Calculated properties

transition state of the gas-phase ligand exchange Mo(N(CH3)2)4 + SiH2Cl2 → Mo(N(CH3)2)3Cl + SiH2ClN(CH3)2, on the S = 0 spin surface by ωB97X-D3(BJ) -> length of the forming Si–N bond 2.82 Å, Mayer bond order of the forming Si-N bond 0.09
gaseous Si(NMe2)⁻, triplet, anion of: (dimethylamido)silicon by ωB97X-D3(BJ) (remark: a ground state's spin is unsure) -> Si–N interatomic distance 1.809 Å
sixth intermediate in the aqueous cleavage of the Si-N bond of Si(OSiH3)(NH2)2-NHSiH3 (a cluster model of silicon oxynitride) by water (helped by H3PO4), 3 further explicit waters, etchant at 1 mol/L, associative path; at this point: adduct by B3LYP-D4/C-PCM -> silicon–nitrogen separation along the bond to the leaving group 1.839 Å
the second intermediate in the aqueous cleavage of the Si-N bond of SiF3-N(SiH3)2 (a cluster model of silicon nitride) by water (helped by H2SO4), 3 further explicit waters, etchant at 1 mol/L, its parts already together, associative path; at this point: adduct by B3LYP-D4/C-PCM -> silicon–nitrogen separation along the bond to the leaving group 1.962 Å, d(Si–O) of the new bond 1.672 Å, angle between the newly formed bond and the leaving-group bond 86 deg
transition state 3 for aqueous-phase rupture of the Si–N bond by H₃PO₄ in a Si(NH₂)F₂-NHSiH₃ cluster representing silicon nitride, 3 further explicit waters, etchant at 1 mol/L, associative path; at this point: H transfer by B3LYP-D4/C-PCM -> silicon–nitrogen separation along the bond to the leaving group 1.840 Å, imaginary frequency magnitude 423 1/cm
fourth intermediate in the aqueous cleavage of the Si-N bond of Si(NHSiH3)2F-NHSiH3 (a cluster model of silicon nitride) by water (helped by H3PO4), 3 further explicit waters, etchant at 1 mol/L, associative path; at this point: adduct by B3LYP-D4/C-PCM -> silicon–nitrogen separation along the bond to the leaving group 1.947 Å
reactant complex of the gas-phase reaction Si(CH3)3(N(CH3)2) + C6H5OH → Si(CH3)3(OC6H5) + HN(CH3)2, singlet; second reactant: a molecular model of a phenolic hydroxyl; surface modeled: an oxidised carbon mask, or a resist by ωB97X-D3(BJ) -> r(Si–N) of the scissile bond 1.77 Å, MBO of the Si–N bond that breaks in the reaction 0.94, r(H–O) of the scissile bond 0.99 Å, MBO of the H–O bond that breaks in the reaction 0.91, r_Si–O (bond formed during the reaction) 3.52 Å, Si-O MBO (bond formed on reaction) 0.03
the second intermediate in the aqueous cleavage of the Si-N bond of Si(OH)3-N(SiH3)2 (a cluster model of silicon nitride) by NH2OH (by its O), 3 further explicit waters, etchant at 1 mol/L, associative path; at this point: adduct by B3LYP-D4/C-PCM -> silicon–nitrogen separation along the bond to the leaving group 2.104 Å
the sixth transition state in the aqueous cleavage of the Si-N bond of Si(NH2)3-NHSiF3 (a cluster model of silicon nitride) by water (helped by H3PO4), 3 further explicit waters, etchant at 1 mol/L, associative path; at this point: Si-N breaks by B3LYP-D4/C-PCM -> silicon–nitrogen separation along the bond to the leaving group 2.639 Å, imaginary frequency magnitude 57 1/cm
transition state of the gas-phase ligand exchange Si(CH3)3(N(CH3)2) + Zn(C2H5)2 → Si(CH2CH3)(CH3)3 + Zn(N(CH3)2)(C2H5), on the S = 0 spin surface by ωB97X-D3(BJ) -> breaking Si–N bond length 1.99 Å, MBO of the breaking Si–N bond 0.60, breaking Zn–C bond length 2.25 Å, MBO of the breaking Zn–C bond 0.34, length of the forming Si–C bond 2.21 Å, Mayer bond order of the forming Si-C bond 0.67
third transition state in the aqueous cleavage of the Si-N bond of Si(OH)3-NHSiH3 (a cluster model of silicon nitride) by water (helped by acetic acid), 3 further explicit waters, etchant at 1 mol/L, associative path; at this point: Si-N breaks by B3LYP-D4/C-PCM -> silicon–nitrogen separation along the bond to the leaving group 2.364 Å, imaginary frequency magnitude 175 1/cm
INT2 for aqueous NH₃-assisted Si–N hydrolysis of the Si3N4 model cluster Si(OH)₃-NH₂, 3 further explicit waters, etchant at 1 mol/L, associative path; at this point: adduct by B3LYP-D4/C-PCM -> silicon–nitrogen separation along the bond to the leaving group 1.993 Å